Calculated properties

According to DFT-PBEsol, interfacial Mn in the Mo(110)/Ti-TiN(111) coincidence interface (Ti-terminated TiN) (interfacial solute density of one atom per 0.98 nm², 14:13 surface cells in coincidence at 0.8°, TiN side strained by 0.2% and -2.7%) (remark: the same calculation in r2SCAN missed its lab check; an idealized interface, with no sites tried inside the TiN) has a Rice-Wang change in the work of separation per solute atom (negative if embrittling) (solute on the Mo fracture surface) of -0.21 eV.
At the DFT-PBEsol level, F interstitial at the (101) twin boundary in MnP-type NiSi (solute concentration at the boundary of 1 atom/1.01 nm²) (remark: not checked against measurements; the fracture surfaces are metastable) shows a Rice-Wang change in the work of separation per solute atom (negative if embrittling) (solute left where the cleavage finds it) of -2.71 eV.
According to DFT-r2SCAN, Mo(Ge) Σ3 (111)/[1-10] symmetric tilt grain boundary, bcc Mo host with Ge at the boundary (solute concentration at the boundary of 1 atom/0.69 nm²) (remark: only its sign was checked against measurements) has a Rice-Wang change in the work of separation per solute atom (negative if embrittling) (solute left where the cleavage finds it) of -0.09 eV and a change in the work of separation per area (solute left where the cleavage finds it) of -0.02 J/m².
According to DFT-r2SCAN, Co solute at the Σ5(210)[001] STGB in bcc Nb (solute concentration at the boundary of 1 atom/0.98 nm²) (remark: only its sign was checked against measurements; the two sides sheared, so it depends on the coverage) has a Rice-Wang change in the work of separation per solute atom (negative if embrittling) (solute at its most stable site on either fracture surface) of 0.54 eV and a change in the work of separation per area (solute at its most stable site on either fracture surface) of 0.09 J/m².
At the DFT-PBEsol level, N at the Mo(110)/bcc Ta(110) coincidence interface (areal solute density 1/0.63 nm⁻², commensurate 9:8 surface cells, θ = 19.5°, ε(Ta) = 1.1%, 1.1%) (remark: the same calculation in r2SCAN missed its lab check; an idealized interface, with no sites tried inside the Ta; an atom of the conductor has entered the other material) shows a Rice-Wang change in the work of separation per solute atom (negative if embrittling) (solute on the Ta fracture surface) of -1.66 eV.
According to RPBE, interstitial O at the Σ7 (321)[-111] symmetric tilt grain boundary in CsCl-type NiAl (solute concentration at the boundary of 1 atom/0.92 nm²) (remark: not checked against measurements) has a Rice-Wang change in the work of separation per solute atom (negative if embrittling) (solute left where the cleavage finds it) of -0.94 eV.
At the DFT-PBEsol level, interstitial N at the (112)[1-10] symmetric tilt grain boundary in C11b WSi2 (one solute atom per 0.82 nm²) (remark: not checked against measurements) shows a Rice-Wang change in the work of separation per solute atom (negative if embrittling) (solute at its most stable site on either fracture surface) of -1.93 eV.
According to RPBE, O at the Σ11 (332)[1-10] symmetric tilt grain boundary in fcc Cu (one solute atom per 1.20 nm²) (remark: only its sign in r2SCAN was checked against measurements) has a Rice-Wang change in the work of separation per solute atom (negative if embrittling) (solute left where the cleavage finds it) of -0.96 eV.